First-principles data

According to r²SCAN, BaSrOCl2 (space group C2/m) has a density of 3.84 g/cm³, an energy above competing phases of 51 meV/atom and a cohesive energy of 4.76 eV/atom. At the r²SCAN level, Rh2TlAl (space group P4/mmm) shows a density of 11.73 g/cm³, an energy above competing phases of 77 meV/atom, a cohesive energy of 4.65 eV/atom and a states at Fermi level of 0.32 per eV per atom. According to r²SCAN, Lu₈Si₈O₂₇ (space group No. 1) has a density of 6.19 g/cm³ and a cohesive energy of 6.83 eV/atom. According to r2SCAN+rVV10, Be2TeSe (space group Pca21) has a density of 4.75 g/cm³, an energy above competing phases of 29 meV/atom and a cohesive energy of 3.92 eV/atom. At the r²SCAN level, Hf₃Ta₂Si₃N (space group No. 193) shows a density of 12.00 g/cm³, an energy above competing phases of -19 meV/atom, a cohesive energy of 7.06 eV/atom and a states at Fermi level of 0.49 per eV per atom. According to r²SCAN, Ta₄Bi (space group No. 129) has a density of 14.81 g/cm³, an energy above competing phases of 28 meV/atom, a cohesive energy of 6.80 eV/atom and a states at Fermi level of 0.81 per eV per atom. At the r²SCAN level, Pd₅Zn₂₁ (space group No. 42) shows a density of 8.60 g/cm³, an energy above competing phases of -6 meV/atom, a cohesive energy of 2.29 eV/atom and a states at Fermi level of 0.16 per eV per atom. According to r²SCAN, tetragonal dimolybdenum nitride has a density of 9.53 g/cm³, an energy above competing phases of 44 meV/atom, a cohesive energy of 5.67 eV/atom and a states at Fermi level of 0.68 per eV per atom. In the lab, it shows a density of 9.3 g/cm³ (β, tetragonal). According to r²SCAN, TlBeAlO₄ (space group No. 62) has a density of 6.96 g/cm³, an energy above competing phases of 33 meV/atom and a cohesive energy of 5.25 eV/atom. According to r²SCAN, La₃CAs (space group No. 62) has a density of 6.65 g/cm³, a cohesive energy of 5.28 eV/atom and a states at Fermi level of 0.421 per eV per atom. At the r2SCAN+rVV10 level, Li₄Ca₃Si₂N₆ (space group No. 12) shows a density of 2.90 g/cm³, an energy above competing phases of -31 meV/atom and a cohesive energy of 4.64 eV/atom. At the r2SCAN+rVV10 level, NbHgZn6 (space group Fm-3m) shows a density of 9.11 g/cm³, an energy above competing phases of 128 meV/atom, a cohesive energy of 2.17 eV/atom and a states at Fermi level of 0.34 per eV per atom.